formula & symmetry & theory & remark & result \\
\hline
GaGeTe/SnS heterobilayer & - & r2SCAN+rVV10 with HSE06 band edges & this method failed a lab check: barrier for holes & hole barrier from the lower sheet into the upper 0.252 eV \\
As5Te7I & Cm & r2SCAN + SOC & The undoped crystal's own electrons and holes change the coefficient by 10 μV/K or more up to 10¹⁹ per cm³ at 600 K and up to 10²⁰ at 900 K, and the second set's often at heavier doping and lower temperature too. Those values, of which some even have their sign reversed, hang on the gap, and on giving electrons and holes the same relaxation time. r2SCAN usually makes a gap too narrow. HSE06 gives these bands a gap of 0.57 eV & undoped Seebeck coefficient (third, 300 K) -246 μV/K; undoped Seebeck coefficient (third, 600 K) -111 μV/K \\